Boron at the aluminum position next to gallium at the aluminum position in AlN (charge +1, spin 1/2, about C1 symmetry, nucleus: N with 3 Al at 1.88 to 1.90 Å, with the most spin) was studied in HSE06, where its net p spin on the atom (in its PAW sphere) equals 0.512 electrons. N on O's site next to interstitial Li in wurtzite ZnO [P63mc] (charge +1, spin 1/2, about Cs symmetry, nucleus: O with 4 Zn at 1.94 to 2.01 Å, 3.24 Å from the atom with the most spin, mean of 2 alike) was studied in HSE06, where its net p spin on the atom (in its PAW sphere) equals 0.029 electrons. Nitrogen at the oxygen position next to scandium at the hafnium position in monoclinic HfO<sub>2</sub> (charge +1, spin 1/2, on the O site with 3 Hf at a mean 2.08 Å, about C1 symmetry, nucleus: N with 1 O at 1.39 Å, 1 Sc at 2.13 Å and 1 Hf at 2.22 Å, part of the defect and with the most spin) was studied in HSE06, where its net p spin on the atom (in its PAW sphere) equals 0.527 electrons. Within HSE06, an oxygen interstitial next to an oxygen interstitial in hexagonal La<sub>2</sub>O<sub>3</sub> [P-3m1, #164] (charge -1, spin 1/2, about C1 symmetry, nucleus: O with 6 O at 2.41 to 2.65 Å and 6 La at 2.53 to 2.72 Å, part of the defect and with the most spin) (remark: this charge is never the stable one) is found to have a net p spin on the atom (in its PAW sphere) of 0.630 electrons. Y on Ti's site next to interstitial H in anatase TiO2 [I41/amd] (charge +1, spin 1/2, about Cs symmetry, nucleus: Ti with 6 O at 1.82 to 2.13 Å, 2.13 Å from the atom with the most spin) was studied in HSE06 (remark: a lower, rearranged state exists), where its net p spin on the atom (in its PAW sphere) equals -0.003 electrons and its net d spin on the atom (in its PAW sphere) equals -0.019 electrons. Within HSE06, technetium at the magnesium position in MgO (charge +1, spin 1, about D4h symmetry, nucleus: O with 1 Tc at 2.05 Å and 5 Mg at 2.14 to 2.19 Å, 2.05 Å from the atom with the most spin, mean of 2 alike) is found to have a net p spin on the atom (in its PAW sphere) of 0.057 electrons. Within HSE06, Si on Zr's site next to Ta on Zr's site in monoclinic ZrO2 [P21/c] (charge 0, spin 1/2, about C1 symmetry, nucleus: O with 1 Si at 1.66 Å and 2 Zr at 2.14 to 2.20 Å, 1.66 Å from the atom with the most spin) (remark: this charge is never the stable one) is found to have a net p spin on the atom (in its PAW sphere) of 0.037 electrons. Within HSE06, calcium at the yttrium position next to germanium at the yttrium position in C-type Y<sub>2</sub>O<sub>3</sub> (charge +2, spin 1, on the Y site with 6 O at a mean 2.28 Å and the Y site with 6 O at a mean 2.28 Å, about C1 symmetry, nucleus: O with 1 Ge at 1.78 Å, 2 Y at 2.46 to 2.64 Å and 1 Ca at 2.68 Å, 3.08 Å from the atom with the most spin) is found to have a net p spin on the atom (in its PAW sphere) of 0.056 electrons. Aluminum at the silicon position next to nitrogen at the oxygen position in zircon (ZrSiO<sub>4</sub>) (charge +3, spin 1/2, about C1 symmetry, nucleus: O with 1 Si at 1.63 Å and 2 Zr at 2.12 to 2.34 Å, 2.86 Å from the atom with the most spin) was studied in HSE06, where its net p spin on the atom (in its PAW sphere) equals 0.007 electrons. Within HSE06, N on O's site next to N on O's site in Si2N2O [Cmc21] (charge +1, spin 1/2, about Cs symmetry, nucleus: N with 3 Si at 1.70 to 1.73 Å, 2.75 Å from the atom with the most spin, mean of 2 alike) is found to have a net p spin on the atom (in its PAW sphere) of 0.010 electrons. Calcium at the gallium position next to lithium at the gallium position in GaN (charge -2, spin 1/2, about Cs symmetry, nucleus: N with 4 Ga at 1.93 to 1.97 Å, 2.91 Å from the atom with the most spin, mean of 2 alike) was studied in HSE06, where its net p spin on the atom (in its PAW sphere) equals 0.022 electrons. Yttrium at the aluminum position next to an oxygen-site vacancy in corundum (Al<sub>2</sub>O<sub>3</sub>) (charge +1, spin 1/2, about C1 symmetry, nucleus: O with 4 Al at 1.85 to 1.99 Å, 1.95 Å from the atom with the most spin) was studied in HSE06, where its net p spin on the atom (in its PAW sphere) equals 0.028 electrons. Nitrogen at the oxygen position next to nitrogen at the oxygen position in HfZrO<sub>4</sub> [Pc, #7] (polar orthorhombic phase, Hf and Zr in alternate (001) planes, charge +1, spin 1/2, on the O site with 1 Hf and 2 Zr at a mean 2.11 Å and the O site with 1 Hf and 2 Zr at a mean 2.11 Å, about C1 symmetry, nucleus: O with 2 Zr at 2.11 to 2.34 Å and 2 Hf at 2.14 to 2.16 Å, 2.53 Å from the atom with the most spin) was studied in HSE06, where its net p spin on the atom (in its PAW sphere) equals 0.006 electrons. Within HSE06, Fe on Ga's site next to Mg on Ga's site in beta-Ga2O3 [C2/m] (charge 0, spin 2, on the Ga site with 6 O at a mean 2.00 Å and the Ga site with 6 O at a mean 2.00 Å, about C1 symmetry, nucleus: O with 1 Fe at 1.79 Å, 1 Ga at 1.88 Å and 1 Mg at 2.13 Å, 1.79 Å from the atom with the most spin) is found to have a net p spin on the atom (in its PAW sphere) of 0.036 electrons. Cobalt at the boron position in BN [F-43m, #216] (charge -1, spin 3/2, about Td symmetry, nucleus: N with 4 B at 1.54 to 1.57 Å, 3.98 Å from the atom with the most spin, mean of 12 alike) was studied in HSE06, where its net p spin on the atom (in its PAW sphere) equals 0.004 electrons. Within HSE06, iridium at the titanium position in tetragonal SrTiO<sub>3</sub> (charge 0, spin 1/2, about C1 symmetry, nucleus: O with 1 Ti at 1.94 Å, 1 Ir at 1.97 Å and 2 Sr at 2.67 to 2.70 Å, 1.97 Å from the atom with the most spin, mean of 2 alike) (remark: some of the distortion may be the host's own) is found to have a net p spin on the atom (in its PAW sphere) of 0.051 electrons. Within HSE06, hafnium at the germanium position next to nitrogen at the oxygen position in hexagonal GeO<sub>2</sub> (charge +1, spin 1, about C1 symmetry, nucleus: O with 1 Ge at 1.74 Å and 1 Hf at 1.92 Å, 2.76 Å from the atom with the most spin) is found to have a net p spin on the atom (in its PAW sphere) of 0.033 electrons. Carbon at the silicon position next to hafnium at the silicon position in beta-Si<sub>3</sub>N<sub>4</sub> [P6<sub>3</sub>/m, #176] (charge +1, spin 1/2, about C1 symmetry, nucleus: N with 3 Si at 1.74 to 1.75 Å, 2.89 Å from the atom with the most spin) was studied in HSE06, where its net p spin on the atom (in its PAW sphere) equals 0.033 electrons. Within HSE06, Ir on In's site in bixbyite In2O3 [Ia-3] (charge +1, spin 1/2, on the In site with 6 O at a mean 2.18 Å, about Ci symmetry, nucleus: O with 1 Ir at 2.00 Å and 3 In at 2.22 to 2.29 Å, 2.0 Å from the atom with the most spin, mean of 2 alike) is found to have a net p spin on the atom (in its PAW sphere) of 0.040 electrons.